Calculated properties

Hf5Fe4Ag (space group P4/mmm) / r²SCAN / hafnium 5d density of states at the Fermi energy per eV per hafnium atom: 0.40 / iron 3d density of states at the Fermi energy per eV per iron atom: 0.37 / silver 4d density of states at the Fermi energy per eV per silver atom: 0.058
Ti<sub>5</sub>Si<sub>2</sub>P (space group I4/mcm) / r²SCAN / titanium 3d density of states at the Fermi energy per eV per titanium atom: 1.05 / silicon 3p density of states at the Fermi energy per eV per silicon atom: 0.14 / phosphorus 3p density of states at the Fermi energy per eV per phosphorus atom: 0.055
TaV<sub>3</sub>Mn<sub>4</sub> (space group Pmmm) / r²SCAN / tantalum 5d density of states at the Fermi energy per eV per tantalum atom: 0.55 / vanadium 3d density of states at the Fermi energy per eV per vanadium atom: 0.40 / manganese 3d density of states at the Fermi energy per eV per manganese atom: 0.49
Ti<sub>3</sub>Ni<sub>2</sub>Pd<sub>2</sub>As<sub>4</sub> (space group Pm) / r²SCAN / titanium 3d density of states at the Fermi energy per eV per titanium atom: 0.34 / nickel 3d density of states at the Fermi energy per eV per nickel atom: 0.15 / palladium 4d density of states at the Fermi energy per eV per palladium atom: 0.080 / arsenic 4s density of states at the Fermi energy per eV per arsenic atom: 0.003 / arsenic 4p density of states at the Fermi energy per eV per arsenic atom: 0.063
Sc<sub>3</sub>Ru<sub>2</sub>Cd (space group P4/mmm) / r²SCAN / scandium 3d density of states at the Fermi energy per eV per scandium atom: 0.54 / ruthenium 4d density of states at the Fermi energy per eV per ruthenium atom: 0.31 / cadmium 4d density of states at the Fermi energy per eV per cadmium atom: 0.014
Fe<sub>25</sub>Si<sub>9</sub> (space group P-3) / r²SCAN / iron 3d density of states at the Fermi energy per eV per iron atom: 0.65 / silicon 3p density of states at the Fermi energy per eV per silicon atom: 0.19
Zr2Pt9Cu (space group P4/mmm) / r²SCAN / zirconium 4d density of states at the Fermi energy per eV per zirconium atom: 0.34 / platinum 5d density of states at the Fermi energy per eV per platinum atom: 0.72 / copper 3d density of states at the Fermi energy per eV per copper atom: 0.50
YMg<sub>4</sub>Rh<sub>2</sub> (space group P4<sub>2</sub>/mnm) / r²SCAN / yttrium 4d density of states at the Fermi energy per eV per yttrium atom: 0.76 / rhodium 4d density of states at the Fermi energy per eV per rhodium atom: 0.40
InSn<sub>2</sub>Sb (space group I-42d) / r²SCAN+rVV10 / indium 5s density of states at the Fermi energy per eV per indium atom: 0.001 / indium 5p density of states at the Fermi energy per eV per indium atom: 0.013 / tin 5s density of states at the Fermi energy per eV per tin atom: 0.002 / tin 5p density of states at the Fermi energy per eV per tin atom: 0.013 / antimony 5s density of states at the Fermi energy per eV per antimony atom: 0.002 / antimony 5p density of states at the Fermi energy per eV per antimony atom: 0.012
TiPd8 (space group I4/mmm) / r²SCAN / titanium 3d density of states at the Fermi energy per eV per titanium atom: 0.41 / palladium 4d density of states at the Fermi energy per eV per palladium atom: 0.86
UMoB4 (space group Cmmm) / r²SCAN / uranium 6d density of states at the Fermi energy per eV per uranium atom: 0.19 / uranium 5f density of states at the Fermi energy per eV per uranium atom: 1.47 / molybdenum 4d density of states at the Fermi energy per eV per molybdenum atom: 0.64 / boron 2p density of states at the Fermi energy per eV per boron atom: 0.070
La3Rh2Ge4 (space group C2/m) / r²SCAN / lanthanum 5d density of states at the Fermi energy per eV per lanthanum atom: 0.64 / lanthanum 4f density of states at the Fermi energy per eV per lanthanum atom: 0.075 / rhodium 4d density of states at the Fermi energy per eV per rhodium atom: 0.36 / germanium 4s density of states at the Fermi energy per eV per germanium atom: 0.023 / germanium 4p density of states at the Fermi energy per eV per germanium atom: 0.22
RuBiAsO (space group P4/nmm) / r²SCAN / ruthenium 4d density of states at the Fermi energy per eV per ruthenium atom: 0.84 / bismuth 6s density of states at the Fermi energy per eV per bismuth atom: 0.005 / bismuth 6p density of states at the Fermi energy per eV per bismuth atom: 0.099 / arsenic 4s density of states at the Fermi energy per eV per arsenic atom: 0.021 / arsenic 4p density of states at the Fermi energy per eV per arsenic atom: 0.19 / oxygen 2p density of states at the Fermi energy per eV per oxygen atom: 0.039
Sc<sub>4</sub>RhZn<sub>2</sub>Al (space group R-3m) / r²SCAN / scandium 3d density of states at the Fermi energy per eV per scandium atom: 0.74 / rhodium 4d density of states at the Fermi energy per eV per rhodium atom: 0.20 / zinc 3d density of states at the Fermi energy per eV per zinc atom: 0.018 / aluminum 3p density of states at the Fermi energy per eV per aluminum atom: 0.29
LaYAu<sub>4</sub> (space group P4/mmm) / r²SCAN / lanthanum 5d density of states at the Fermi energy per eV per lanthanum atom: 0.68 / lanthanum 4f density of states at the Fermi energy per eV per lanthanum atom: 0.12 / yttrium 4d density of states at the Fermi energy per eV per yttrium atom: 0.65 / gold 5d density of states at the Fermi energy per eV per gold atom: 0.041
Sc<sub>5</sub>Mg<sub>2</sub>Rh<sub>2</sub>In (space group P4/mbm) / r²SCAN / scandium 3d density of states at the Fermi energy per eV per scandium atom: 0.99 / rhodium 4d density of states at the Fermi energy per eV per rhodium atom: 0.14 / indium 5s density of states at the Fermi energy per eV per indium atom: 0.015 / indium 5p density of states at the Fermi energy per eV per indium atom: 0.44
Nb<sub>6</sub>W<sub>5</sub>Fe (space group Immm) / r²SCAN / niobium 4d density of states at the Fermi energy per eV per niobium atom: 0.38 / tungsten 5d density of states at the Fermi energy per eV per tungsten atom: 0.47 / iron 3d density of states at the Fermi energy per eV per iron atom: 0.71
Ba<sub>7</sub>Pd<sub>4</sub>Au (space group Cm) / r²SCAN / barium 5d density of states at the Fermi energy per eV per barium atom: 0.61 / palladium 4d density of states at the Fermi energy per eV per palladium atom: 0.046 / gold 5d density of states at the Fermi energy per eV per gold atom: 0.014
SrMgCu (space group P-62m) / r²SCAN / strontium 4d density of states at the Fermi energy per eV per strontium atom: 0.97 / copper 3d density of states at the Fermi energy per eV per copper atom: 0.063
BaLa<sub>3</sub>(BO<sub>3</sub>)<sub>4</sub> (space group R32) / r²SCAN / barium 5d density of states at the Fermi energy per eV per barium atom: 0.084 / lanthanum 5d density of states at the Fermi energy per eV per lanthanum atom: 0.074 / lanthanum 4f density of states at the Fermi energy per eV per lanthanum atom: 0.071 / boron 2p density of states at the Fermi energy per eV per boron atom: 0.004 / oxygen 2p density of states at the Fermi energy per eV per oxygen atom: 0.84
IrInSb (space group F-43m) / r²SCAN / iridium 5d density of states at the Fermi energy per eV per iridium atom: 0.45 / indium 5s density of states at the Fermi energy per eV per indium atom: 0.067 / indium 5p density of states at the Fermi energy per eV per indium atom: 0.26 / antimony 5s density of states at the Fermi energy per eV per antimony atom: 0.055 / antimony 5p density of states at the Fermi energy per eV per antimony atom: 0.39
ZrTaAlC (space group P-6m2) / r²SCAN / zirconium 4d density of states at the Fermi energy per eV per zirconium atom: 0.84 / tantalum 5d density of states at the Fermi energy per eV per tantalum atom: 0.41 / aluminum 3p density of states at the Fermi energy per eV per aluminum atom: 0.18 / carbon 2p density of states at the Fermi energy per eV per carbon atom: 0.058
SrCa2GaO (space group P4/mmm) / r²SCAN / strontium 4d density of states at the Fermi energy per eV per strontium atom: 0.74 / calcium 3d density of states at the Fermi energy per eV per calcium atom: 0.31 / gallium 4s density of states at the Fermi energy per eV per gallium atom: 0.013 / gallium 4p density of states at the Fermi energy per eV per gallium atom: 1.34 / oxygen 2p density of states at the Fermi energy per eV per oxygen atom: 0.008
Rh<sub>3</sub>GeBi<sub>2</sub> (space group Cmc2<sub>1</sub>) / r²SCAN / rhodium 4d density of states at the Fermi energy per eV per rhodium atom: 0.55 / germanium 4s density of states at the Fermi energy per eV per germanium atom: 0.067 / germanium 4p density of states at the Fermi energy per eV per germanium atom: 0.25 / bismuth 6s density of states at the Fermi energy per eV per bismuth atom: 0.052 / bismuth 6p density of states at the Fermi energy per eV per bismuth atom: 0.39